{"compound": "Be7C2N2(101) surface", "space_group": "#115", "method": "DFT (r2SCAN)", "γ_surf [J m-2]": 1.34}
{"compound": "Cu2TiO3", "space_group": "#12", "method": "DFT (r2SCAN)", "magnetic moment per atom [Bohr magnetons per atom]": 0.00}